Calculated properties

Within PBEsol ΔSCF on HSE06 geometries, a Zn atom (bonded to 4 O at 1.96 to 2.02 Å; 2.2 Å from the defect's centre; 1.5 Å into the amorphous In3GaZn2O8 from the interface) at an O vacancy (charge +2; 1.6 Å into the amorphous In3GaZn2O8 from the interface) in a stack of HfO2 on In3GaZn2O8 (both amorphous) (remark: atoms' shifts narrowly missed their lab check; one small model of the interface; includes a wider rearrangement of the stack) is found to have a ΔEB(Zn 2p) relative to the same atom in the defect-free system of 0.65 eV, an initial-state Zn 2p binding energy shift relative to the same atom in the defect-free structure of 0.79 eV and a ΔEB^final(Zn 2p), screening term only, vs. the same atom without the defect of -0.14 eV.

A Zn atom (neighbours O at 1.94, 1.95, 1.97 and 2.00 Å; nearest metal Zn at 2.85 Å; 3.74 Å from the defect) at interstitial H (charge +1; as a hydroxyl; nearest metals Zn at 2.5 Å, Zn at 2.6 Å, In at 2.7 Å, In at 3.0 Å and Zn at 3.3 Å) in amorphous mixed oxide of indium, gallium and zinc in the atomic proportions 5:1:6 was studied in HSE06 ΔSCF on r2SCAN geometries (remark: not checked against measurements; a learned potential made the glass; without the cell's charged background, about 0.2 eV higher per unit of positive charge), where its Zn 2p core-level shift (CLS) from the mean Zn binding energy in the pristine film equals -0.58 eV.

Within HSE06 ΔSCF on r2SCAN geometries, the Sn_Zn–H_i pair in B4 zinc monoxide (charge +1, atom: Zn with 4 O at 1.94 to 2.03 Å, 2.3 Å from the defect) (remark: such values missed their lab check, which had only other elements) is found to have a Zn 2p BE shift vs. pristine crystal of 0.68 eV.

A Zn atom (with a share of the trapped electrons; neighbours O at 1.89, 1.92 and 2.05 Å; nearest metal Zn at 2.77 Å; 2.34 Å from the defect) at interstitial H (charge -1; as a hydroxyl; nearest metals Zn at 2.3 Å, Zn at 2.3 Å, In at 2.5 Å, Zn at 2.6 Å and Zn at 2.6 Å) in amorphous In-Zn oxide (In:Zn = 1:5) was studied in LAK ΔSCF on r2SCAN geometries (remark: not checked against measurements; a learned potential made the glass; it may ionize in a larger cell; metals trap two of the electrons, and in HSE06 such forms are almost never as stable as charge +1; includes a lasting rearrangement of the glass; without the cell's charged background, about 0.2 eV higher per unit of positive charge), where its Zn 2p core-level shift (CLS) from the mean Zn binding energy in the pristine film equals -0.59 eV.

A Zn atom (with a share of the trapped electrons; neighbours O at 1.99, 2.00 and 2.08 Å; nearest metal Ga at 2.39 Å; 1.59 Å from the defect) at an O vacancy (charge 0; the missing O was bonded to 1 Ga and 2 Zn; nearest metals Ga at 1.4 Å, Zn at 1.6 Å, Zn at 2.2 Å, Ga at 3.1 Å and Ga at 3.5 Å) in amorphous Ga-Zn oxide (Ga:Zn = 1:1) was studied in r2SCAN ΔSCF (remark: not checked against measurements; a learned potential made the glass), where its Zn 2p core-level shift (CLS) from the mean Zn binding energy in the pristine film equals -0.22 eV.

Within HSE06 ΔSCF on r2SCAN geometries, a Zn atom (neighbours O at 1.96, 2.00 and 2.03 Å; H at 1.66 Å; nearest metal Zn at 3.04 Å; 1.66 Å from the defect) at interstitial H (charge -1; as H on metal; nearest metals Zn at 1.7 Å, Zn at 1.7 Å, Ga at 2.8 Å, Ga at 3.0 Å and Ga at 3.4 Å) in amorphous mixed oxide of indium, gallium and zinc in the atomic proportions 1:3:2 (remark: not checked against measurements; a learned potential made the glass; usually not the lowest form at this charge; without the cell's charged background, about 0.2 eV higher per unit of positive charge) is found to have a Zn 2p core-level shift (CLS) from the mean Zn binding energy in the pristine film of 0.29 eV.

Within r2SCAN ΔSCF, a Zn atom (with a share of the trapped electrons; neighbours O at 1.97, 2.02 and 2.14 Å; nearest metal Zn at 2.55 Å; 1.67 Å from the defect) at an O vacancy (charge 0; the missing O was bonded to 4 Zn; nearest metals Zn at 1.7 Å, Zn at 1.9 Å, Zn at 1.9 Å, Zn at 3.0 Å and In at 3.4 Å) in amorphous mixed oxide of indium, gallium and zinc in the atomic proportions 1:1:4 (remark: not checked against measurements; a learned potential made the glass) is found to have a Zn 2p core-level shift (CLS) from the mean Zn binding energy in the pristine film of 0.10 eV.

Within r2SCAN ΔSCF, a Zn atom (neighbours O at 1.97, 2.00, 2.01 and 2.02 Å; nearest metal Zn at 3.04 Å) in amorphous mixed oxide of indium, gallium and zinc in the atomic proportions 1:4:1 (defect-free quenched configuration #2) (remark: not checked against measurements; a learned potential made the glass) is found to have a Zn 2p core-level shift (CLS) from the mean Zn binding energy in the pristine film of 0.01 eV.

Within r2SCAN ΔSCF, a Zn atom (neighbours O at 1.91, 1.91 and 2.03 Å; H at 1.71 Å; nearest metal Zn at 2.61 Å; 1.71 Å from the defect) at an O vacancy holding two H (charge 0; as two H on metals; the missing O was bonded to 1 Ga and 3 Zn; nearest metals Zn at 1.6 Å, Ga at 1.9 Å, Zn at 1.9 Å, Zn at 3.0 Å and Zn at 3.2 Å) in amorphous gallium zinc oxide with an atomic Ga:Zn ratio of 1:2 (remark: not checked against measurements; a learned potential made the glass) is found to have a Zn 2p core-level shift (CLS) from the mean Zn binding energy in the pristine film of -0.38 eV.

Within HSE06 ΔSCF on r2SCAN geometries, a Zn atom (with a share of the trapped electrons; neighbours O at 1.92 and 1.95 Å; nearest metal Ga at 2.45 Å; 1.55 Å from the defect) at an O vacancy (charge 0; the missing O was bonded to 1 In, 1 Ga and 1 Zn; nearest metals Zn at 1.5 Å, Ga at 1.7 Å, In at 2.1 Å, Ga at 2.9 Å and Zn at 3.5 Å) in amorphous In-Ga-Zn oxide (In:Ga:Zn = 2:1:1) (remark: not checked against measurements; a learned potential made the glass) is found to have a Zn 2p core-level shift (CLS) from the mean Zn binding energy in the pristine film of 0.48 eV.

A Zn atom (neighbours O at 1.93, 1.96, 1.99 and 2.00 Å; nearest metal Zn at 2.94 Å; 2.61 Å from the defect) at interstitial H (charge +1; as a hydroxyl; nearest metals Zn at 2.6 Å, In at 2.8 Å, Zn at 2.8 Å, In at 2.9 Å and Ga at 3.0 Å) in amorphous In-Ga-Zn oxide (In:Ga:Zn = 5:1:3) was studied in HSE06 ΔSCF on r2SCAN geometries (remark: not checked against measurements; a learned potential made the glass; includes a lasting rearrangement of the glass; without the cell's charged background, about 0.2 eV higher per unit of positive charge), where its Zn 2p core-level shift (CLS) from the mean Zn binding energy in the pristine film equals 0.17 eV.

A Zn atom (neighbours O at 2.02, 2.14, 2.19 and 2.29 Å; H at 1.64 Å; nearest metal Ga at 2.91 Å; 1.64 Å from the defect) at an O vacancy holding one H (charge -1; as H on metal; the missing O was bonded to 2 Ga and 1 Zn; nearest metals Ga at 1.2 Å, Ga at 1.8 Å, Zn at 2.5 Å, Ga at 3.3 Å and Ga at 3.3 Å) in amorphous gallium zinc oxide with an atomic Ga:Zn ratio of 5:1 was studied in r2SCAN ΔSCF (remark: not checked against measurements; a learned potential made the glass; metals trap two of the electrons, and in HSE06 such forms are almost never as stable as charge +1; without the cell's charged background, about 0.2 eV higher per unit of positive charge), where its Zn 2p core-level shift (CLS) from the mean Zn binding energy in the pristine film equals 0.18 eV.

Within r2SCAN ΔSCF, a Zn atom (neighbours O at 1.96, 2.08 and 2.12 Å; H at 1.62 Å; nearest metal Zn at 2.88 Å; 1.62 Å from the defect) at an O vacancy holding one H (charge -1; as H on metal; the missing O was bonded to 1 In, 1 Ga and 1 Zn; nearest metals Ga at 1.4 Å, In at 1.7 Å, Zn at 2.2 Å, Zn at 3.3 Å and In at 3.5 Å) in amorphous InGaZnO4 (remark: not checked against measurements; a learned potential made the glass; metals trap two of the electrons, and in HSE06 such forms are almost never as stable as charge +1; without the cell's charged background, about 0.2 eV higher per unit of positive charge) is found to have a Zn 2p core-level shift (CLS) from the mean Zn binding energy in the pristine film of 0.04 eV.

A Zn atom (neighbours O at 1.91, 1.96, 2.02 and 2.08 Å; nearest metal In at 3.06 Å; 2.66 Å from the defect) at interstitial H (charge +1; as a hydroxyl; nearest metals In at 2.5 Å, In at 2.7 Å, Zn at 2.7 Å, In at 2.9 Å and In at 3.1 Å) in amorphous mixed oxide of indium, gallium and zinc in the atomic proportions 10:1:1 was studied in HSE06 ΔSCF on r2SCAN geometries (remark: not checked against measurements; a learned potential made the glass; without the cell's charged background, about 0.2 eV higher per unit of positive charge), where its Zn 2p core-level shift (CLS) from the mean Zn binding energy in the pristine film equals 0.55 eV.

A Zn atom (neighbours O at 2.01, 2.06, 2.06, 2.13 and 2.18 Å; nearest metal Ga at 2.99 Å) in amorphous mixed oxide of indium, gallium and zinc in the atomic proportions 1:1:2 (defect-free quenched configuration #3) was studied in HSE06 ΔSCF on r2SCAN geometries (remark: not checked against measurements; a learned potential made the glass), where its Zn 2p core-level shift (CLS) from the mean Zn binding energy in the pristine film equals 0.18 eV.

A Zn atom (neighbours O at 1.92 and 1.92 Å; H at 1.55 Å; nearest metal Zn at 2.90 Å; 1.55 Å from the defect) at an O vacancy holding two H (charge 0; as two H on metals; the missing O was bonded to 1 In and 2 Zn; nearest metals Zn at 2.2 Å, In at 2.2 Å, Zn at 2.4 Å, In at 2.9 Å and Zn at 3.2 Å) in amorphous mixed oxide of indium, gallium and zinc in the atomic proportions 2:1:3 was studied in r2SCAN ΔSCF (remark: not checked against measurements; a learned potential made the glass), where its Zn 2p core-level shift (CLS) from the mean Zn binding energy in the pristine film equals 1.02 eV.